First-principles data

monoclinic BaAgAuGeS4 [C2] by r2SCAN and r2SCAN+rVV10 (remark: signs depend on the cell's orientation) -> Pockels coefficient r63 0.34 pm/V, Pockels coefficient r52 0.27 pm/V
ScAlN2 [Pmc21] by r²SCAN (remark: signs depend on the cell's orientation) -> Pockels coefficient r23 -2.04 pm/V, Pockels coefficient r13 -2.03 pm/V, Pockels coefficient r51 -1.01 pm/V, Pockels coefficient r42 -0.80 pm/V, Pockels coefficient r33 -0.24 pm/V
Al8SbAs7 [F-43m] by r²SCAN (remark: signs depend on the cell's orientation) -> Pockels coefficient r41 1.01 pm/V
HfOSe [P213] by r²SCAN (remark: signs depend on the cell's orientation) -> Pockels coefficient r41 -2.73 pm/V